Calculated properties

Nb2Ru3Ga (space group P4/mmm, no. 123) | r2SCAN meta-GGA | mean Bader atomic volume of niobium: 12.7 Å3 | mean Bader atomic volume of ruthenium: 17.6 Å3 | mean Bader atomic volume of gallium: 11.9 Å3
MgHf2Mo (space group P4/mmm, no. 123) | r2SCAN meta-GGA | magnesium electric field gradient (Vzz): -0.41 ×10²¹ V/m² | magnesium electric field gradient (EFG) asymmetry parameter: 0.00 | modulus of the magnesium nuclear quadrupole coupling e²Qq/h: 1.98 MHz | highest nuclear quadrupole resonance frequency of magnesium: 0.595 MHz | hafnium electric field gradient (Vzz): 11.8 ×10²¹ V/m² | hafnium electric field gradient (EFG) asymmetry parameter: 0.00
Na2Zr4(AsO4)3(PO4)3 (space group R32, no. 155) | r2SCAN meta-GGA | atomic volume: 15 Å3/atom
NaHg2UCl6 (space group Fm-3m, no. 225) | HSE06 hybrid DFT | largest magnitude of the magnetisation integrated over one U-centred atomic sphere: 1.07 μB
EuF3 (space group P-3m1) | r2SCAN meta-GGA | magnetization M: 1.5 μB/atom
Zr5Rh6Zn (space group Immm) | r2SCAN meta-GGA | Zr-4d N(EF) per eV per Zr atom: 0.73 | Rh-4d N(EF) per eV per Rh atom: 0.57 | Zn-3d N(EF) per eV per Zn atom: 0.007
0D cesium antimony iodide | r²SCAN+rVV10 | energy above hull (E_hull): 0.0 meV/atom | E_coh per atom: 2.54 eV atom⁻¹ | theoretical density: 4.73 g/cm^3 | formation energy with SOC: -1.020 eV atom⁻¹
LaPd2F11 (space group I4/mcm, no. 140) | HSE06 hybrid DFT | calculated band gap: 3.5 eV